DFT results

Formula  System  Functional  Remark  Thermodynamic transition level ε(+1/0) relative to the valence band maximum of amorphous InGa3Zn2O8 [eV]  CTL (+1/0) depth below the a-InGa3Zn2O8 CBM [eV]  Thermodynamic transition level ε(+1/0) relative to the valence band maximum of amorphous HfO2 [eV]  CTL (+1/0) depth below the a-HfO2 CBM [eV]
V_O near the a-HfO2/a-InGa3Zn2O8 interface  2.6 Å from interface 2 in a-InGa3Zn2O8, coordinated by 1 Ga, 1 In and 1 Zn  HSE06  one site in one model; a metastable level; the glass itself may hold the carrier; this method missed its lab check  2.38  0.48  2.24  3.32